{"formula": "La2VZnN", "sg": "P4/mmm", "xc": "r²SCAN", "mean interband ε2 from 800 to 2500 nm": 28}
{"formula": "IrCuRbCl₆", "sg": "C2, No. 5", "xc": "r²SCAN+rVV10", "field gradient Vzz (Rb) [×10²¹ V/m²]": -4.41, "field gradient's asymmetry (Rb)": 0.00, "quadrupole coupling size (Rb) [MHz]": 14.2, "highest NQR line (Rb) [MHz]": 7.12, "field gradient Vzz (Cu) [×10²¹ V/m²]": -16.5, "field gradient's asymmetry (Cu)": 0.03}
{"formula": "ordered Rb₁.₅Li₀.₅ThS₃", "sg": "C2/m, No. 12", "xc": "r²SCAN+rVV10", "mean electron mass [electron masses]": 0.90}
{"formula": "PaScBa₂S₆", "sg": "P2₁/c, No. 14", "xc": "r²SCAN+rVV10", "electrons per atom (filled shells, Ba 5p)": 6.0, "band centre from the valence band top (filled shells, Ba 5p) [eV]": -11.86, "electrons per atom (filled shells, Sc 3d)": 1.6, "electrons per atom (filled shells, Pa 6d)": 2.9, "electrons per atom (filled shells, Pa 5f)": 1.7, "band centre from the valence band top (filled shells, Pa 5f) [eV]": -1.14}
{"formula": "AlScCa₂Se₅", "sg": "Cmc2₁, No. 36", "xc": "r²SCAN", "shear modulus [GPa]": 24.8, "Young's modulus [GPa]": 62.9, "Poisson ratio": 0.27, "density [g/cm³]": 4.17, "hydrostatic bulk modulus [GPa]": 43.5, "universal anisotropy index": 0.88}
{"formula": "Ni5In3Sn2", "sg": "Cmcm", "xc": "r²SCAN", "wavelength (dip in reflectance) [nm]": 410, "reflectance (dip in reflectance) [%]": 42}
{"formula": "In₂Au₈Cu", "sg": "C2/m, No. 12", "xc": "r²SCAN", "permittivity at 633 nm (ε1)": -14, "permittivity at 633 nm (ε2)": 9.8}
{"formula": "AgP₂F₁₂", "sg": "P-1, No. 2", "xc": "r²SCAN+rVV10", "elastic constant (C44) [GPa]": 10.8, "elastic constant (C55) [GPa]": 11.7, "elastic constant (C66) [GPa]": 9.3, "elastic constant (C14) [GPa]": -0.8, "elastic constant (C15) [GPa]": 0.8, "elastic constant (C16) [GPa]": 1.7}
{"formula": "CdLaTlSe₃", "sg": "Cmcm, No. 63", "xc": "r²SCAN+rVV10", "field gradient Vzz (Tl) [×10²¹ V/m²]": -3.93, "field gradient's asymmetry (Tl)": 0.62, "field gradient Vzz (La) [×10²¹ V/m²]": 5.86, "field gradient's asymmetry (La)": 0.68, "quadrupole coupling size (La) [MHz]": 29.2, "highest NQR line (La) [MHz]": 5.95}
{"formula": "Na₂Ge₃P₃", "sg": "C2/m, No. 12", "xc": "r²SCAN", "bulk over shear modulus": 1.61, "longitudinal sound speed [km/s]": 4.38, "transverse sound speed [km/s]": 2.55, "mean sound speed [km/s]": 2.83, "Debye temperature [K]": 298, "minimum lattice thermal conductivity [W/(m K)]": 0.66}
{"formula": "GaNaP", "sg": "C2/m, No. 12", "xc": "HSE", "calculated band gap [eV]": 1.05}
{"formula": "IrLi₂O₄", "sg": "C2/m, No. 12", "xc": "r²SCAN", "plasma frequency [eV]": 0.62, "rms Fermi velocity [×10⁵ m/s]": 1.15, "resistivity times mean free path [×10⁻¹⁶ Ω m²]": 164, "lowest plasma frequency [eV]": 0.16, "highest plasma frequency [eV]": 0.94, "resistivity times mean free path along best axis [×10⁻¹⁶ Ω m²]": 77.1}
{"formula": "Pd₄Ni", "sg": "I4/mmm, No. 139", "xc": "r²SCAN", "colour CIELAB (L*)": 87, "colour CIELAB (a*)": 1, "colour CIELAB (b*)": 3, "colour CIELAB (C*)": 3}
{"formula": "AuMgCsS₂", "sg": "Cmme, No. 67", "xc": "r²SCAN+rVV10", "bulk over shear modulus": 2.13, "longitudinal sound speed [km/s]": 2.94, "transverse sound speed [km/s]": 1.58, "mean sound speed [km/s]": 1.77, "Debye temperature [K]": 176, "minimum lattice thermal conductivity [W/(m K)]": 0.38}
{"formula": "K₂FeSO₄F₃", "sg": "Pbcn, No. 60", "xc": "r²SCAN+U", "elastic constant (C44) [GPa]": 13.5, "elastic constant (C55) [GPa]": 15.3, "elastic constant (C66) [GPa]": 14.7}
{"formula": "ScAg4In", "sg": "F-43m", "xc": "r²SCAN", "calculated band gap [eV]": 0.00}